At the BLYP level, Ti4Ge2Ni3Si3 [C2] (remark: doubtful: it includes the strain energy of another functional's geometry) shows an alloy formation enthalpy from the C2 parent compounds Ti2GeSi3 and Ti2GeNi3 of 72.10 meV/atom.